Computed values

PBEsol run on MnFeF6 [R-3], in the MnNiF6 lattice finished: transverse speed of sound in a polycrystal = 3.066 km/s, elastic Debye temperature = 441.9 K
HSE06 run on HfCr4Al3 [P4/mmm] (remark: doubtful: it relaxed to a cell whose proportions differ from the given one's by over 8%) finished: transverse speed of sound in a polycrystal = 3.526 km/s, elastic Debye temperature = 460.6 K